First-principles data

Task: estimate the r2SCAN result for an H atom (neighbours In at 1.77 Å (which has 4 O), Zn at 1.92 Å (4 O); nearest O at 2.61 and 2.74 Å) at an O vacancy holding one H (charge +1; as H on metal; the missing O was bonded to 1 In, 1 Ga and 1 Zn; nearest metals In at 1.7 Å, Zn at 2.1 Å, Ga at 2.4 Å, In at 3.2 Å and In at 3.4 Å) in amorphous In-Ga-Zn oxide (In:Ga:Zn = 2:3:1) (remark: such values missed their lab check, which had only other elements; a learned potential made the glass; includes a lasting rearrangement of the glass).
Answer: quadrupolar coupling C_Q(²H) 0.052 MHz and electric-field-gradient (EFG) asymmetry η 0.37

Q: What does LAK on r2SCAN geometries give for an H atom (neighbours Zn at 1.76 Å (which has 3 O), In at 2.02 Å (5 O), In at 2.37 Å (5 O); nearest O at 2.66 and 2.77 Å) at an O vacancy holding two H (charge +2; as one H on metal and a hydroxyl; the missing O was bonded to 2 In and 2 Zn; nearest metals Zn at 1.9 Å, In at 2.2 Å, In at 2.5 Å, Zn at 2.6 Å and Ga at 3.3 Å) in amorphous In-Ga-Zn oxide (In:Ga:Zn = 1:1:2) (remark: such values missed their lab check, which had only other elements; a learned potential made the glass)?
A: The quadrupolar coupling C_Q(²H) is 0.040 MHz and the electric-field-gradient (EFG) asymmetry η is 0.17.

Q: What does HSE06 on r2SCAN geometries give for an H atom (of a hydroxyl; nearest O at 1.004 and 1.55 Å; its O has Ga at 1.93 Å (which has 3 O), In at 2.27 Å (6 O), Zn at 2.28 Å (5 O)) at interstitial H (charge -1; as a hydroxyl; nearest metals Zn at 2.5 Å, In at 2.6 Å, In at 2.6 Å, Ga at 2.6 Å and In at 2.9 Å) in amorphous In-Ga-Zn oxide (In:Ga:Zn = 3:1:1) (remark: such values missed their lab check, which had only other elements; a learned potential made the glass; metals trap two of the electrons, and in HSE06 such forms are almost never as stable as charge +1; includes a lasting rearrangement of the glass)?
A: The quadrupolar coupling C_Q(²H) is 0.180 MHz and the electric-field-gradient (EFG) asymmetry η is 0.03.

Task: estimate the HSE06 on r2SCAN geometries result for an H atom (of a hydroxyl; nearest O at 0.968 and 2.42 Å; its O has Zn at 1.94 Å (which has 4 O), Zn at 2.08 Å (4 O), Zn at 2.20 Å (4 O)) at interstitial H (charge +1; as a hydroxyl; nearest metals Zn at 2.3 Å, Zn at 2.4 Å, Zn at 2.4 Å, Zn at 2.6 Å and Ga at 3.6 Å) in amorphous Ga-Zn oxide (Ga:Zn = 1:1) (remark: such values missed their lab check, which had only other elements; a learned potential made the glass).
Answer: quadrupolar coupling C_Q(²H) 0.296 MHz and electric-field-gradient (EFG) asymmetry η 0.05